Simulation summary

Crystal & Space group & Functional & Formation energy per atom [eV/atom] \\
\hline
barium lanthanum thorium oxide Ba$_{2}$LaThO$_{6}$ & P2$_{1}$/c & r2SCAN & -3.25 \\
Cs6BrCl5 & C2/m & r2SCAN+rVV10 & -2.25 \\
strontium cadmium fluoride SrCdF$_{4}$ & I4$_{1}$/a & r2SCAN & -3.35 \\
Pb4O(BO3)(PO4) & P21/c & r2SCAN & -1.90 \\
Sc-Pd-Cu compound Sc$_{2}$Pd$_{3}$Cu$_{2}$ & C2/m & r2SCAN & -0.61 \\
barium uranium oxide Ba$_{3}$U$_{4}$O$_{12}$ & C2/m & r2SCAN+U & -3.49 \\
Ba-Ag-Zn compound BaAg$_{8}$Zn$_{4}$ & I4/mmm & r2SCAN & -0.10 \\
cesium bismuth cadmium bromide CsBiCdBr$_{6}$ & P312 & r2SCAN+rVV10 & -1.16 \\
lanthanum rhodium palladium antimonide La$_{2}$RhPd$_{3}$Sb$_{4}$ & P-4m2 & r2SCAN & -0.93 \\
Fe-Rh-Ir compound Fe$_{4}$RhIr & C2/m & r2SCAN & -0.18 \\
C$_{17}$H$_{13}$BrN$_{4}$O$_{2}$S & P-1 & r2SCAN+rVV10 & -0.09 \\
Ru-Pd-In compound RuPd$_{2}$In$_{3}$ & P4/mmm & r2SCAN & -0.39 \\
Dy5Si3C & P63/mcm & r2SCAN & -0.73 \\
DyHoCBr$_{2}$ & P3m1 & r2SCAN+rVV10 & -1.57 \\
La-Ag-Au compound La$_{2}$Ag$_{3}$Au & Pmm2 & r2SCAN & -0.46 \\
C12H21NO2 & Cc & r2SCAN+rVV10 & -0.23 \\
Cs2Th(NO3)6 & P21/c & r2SCAN & -1.04 \\
niobium aluminum boride NbAlB$_{3}$ & Cmcm & r2SCAN & -0.40 \\
Ba-Mg-Ag-Al compound BaMgAgAl$_{2}$ & Imm2 & r2SCAN & -0.23 \\
barium plutonium oxide Ba$_{2}$Pu$_{2}$O$_{7}$ & Imma & r2SCAN & -3.18 \\
FeCo3P4 & Pm & r2SCAN & -0.50 \\
Ca-Cu-Zn-Bi compound Ca$_{3}$Cu$_{2}$Zn$_{2}$Bi$_{4}$ & P-3m1 & r2SCAN+rVV10 & -0.48 \\
Pd9AuTe2 & P4/mmm & r2SCAN & -0.17 \\
AgAuSbTe$_{3}$ & P2$_{1}$/m & r2SCAN+rVV10 & -0.06 \\
Cs-Be-Bi compound Cs$_{4}$BeBi$_{2}$ & R-3m & r2SCAN+rVV10 & -0.44 \\
La2Pd4AgAl3 & P-4m2 & r2SCAN & -0.77 \\
As4S5 & P21/m & r2SCAN+rVV10 & -0.16 \\
Fe-Rh-Pt compound FeRh$_{2}$Pt$_{9}$ & P4/mmm & r2SCAN & -0.11 \\
Co-Rh-Ir compound CoRhIr & P3m1 & r2SCAN & 0.03 \\
Zr-Mn-Au compound ZrMnAu$_{4}$ & P4/mmm & r2SCAN & -0.45 \\
Zr4Ta2Al3C3 & C2/c & r2SCAN & -0.73 \\
rubidium potassium nickel hydride RbKNiH$_{6}$ & P3m1 & r2SCAN+rVV10 & -0.23 \\